First-principles data

* PbCd5S3Te3 in Cm, no. 8: HSE06 calculated widest gap near the Fermi level 1.677 eV, calculated gap between filled and empty levels 1.677 eV
* Fe2Co3Pd2 in C2/m: PBEsol mean distance from Pd to its 12 nearest neighbours 2.592 Å
* Sr3MoO6 in R-3, Sc substituting for Sr, 1 in 12: HSE06 substitution energy -1.13 eV
* LaPdIn in P-62m, (10-10) surface, 13.1 Å film: PBEsol surface energy 1.20 J/m²